{"compound": "Ag1 Al1 F6 Tl2", "space_group": "Fm-3m", "method": "HSE", "enthalpy of formation [eV/atom]": -2.48}
{"compound": "antimonyl chloride", "space_group": "P4/nmm", "method": "rev-vdW-DF2", "enthalpy of formation [eV/atom]": -1.35, "lab value": "SbOCl (P21/c): formation enthalpy -374 kJ/mol (298.15 K)"}
{"compound": "Ni5Al2", "space_group": "R-3m", "method": "GGA-PBEsol", "theoretical density [g cm⁻³]": 7.414, "mean distance to the closest neighbouring atom [Å]": 2.387, "cell length a [Å]": 3.946, "unit-cell parameter c [Å]": 17.31, "avg. 1NN shell distance (Ni site) [Å]": 2.550}
{"compound": "O6 Pb2 Sb1 Y1", "space_group": "C2/m", "method": "MACE-MPA-0 (machine-learned potential)", "remark": "without LO-TO splitting", "highest Γ-point phonon frequency [cm-1]": 676}
{"compound": "Li3 Se2 Ta1 Te2", "space_group": "Cmm2", "method": "GAM", "average volume per atom [Å³/atom]": 35.5}
{"compound": "Mg2 Mo1 O8 Sc2 W1", "space_group": "C2/m", "system": "uniaxially strained by -0.75% along [010]", "method": "r²SCAN", "remark": "not the ground state", "largest local spin magnetic moment μ_spin [Bohr magnetons]": 1.592, "strain energy per atom [meV/atom]": 0.457, "σ (uniaxial, tension positive) [GPa]": -1.631}
{"compound": "P3 Y2 Zr1", "space_group": "I4/mmm", "method": "GGA-PBEsol", "density of states within about 0.2 eV of the Fermi energy [states/eV per atom]": 0.260}
{"compound": "Hf2 Sb3 Sn1", "space_group": "P-4m2", "system": "(100) in-plane biaxial strain of +0.75%", "method": "HISS", "computed energy gap [eV]": 0.00}
{"compound": "Hf1 In6", "space_group": "Fm-3m", "method": "r²SCAN", "dimensionless electron–phonon coupling λel-ph": 0.935, "300 K electron mean free path [nm]": 4.532}
{"compound": "Cd2 Hg1 Mg3 S6", "space_group": "P3m1", "method": "r²SCAN", "conduction-band effective mass [m₀]": 0.22}
{"compound": "Zr3Te5Se", "space_group": "R3", "system": "on the lattice of Pt3Te5Se", "method": "DFT-LDA", "density of states within about 0.2 eV of the Fermi energy [states/eV per atom]": 0.393}
{"compound": "B6 C1", "space_group": "R-3m", "method": "GGA-PBEsol", "enthalpy of formation [eV/atom]": -0.01}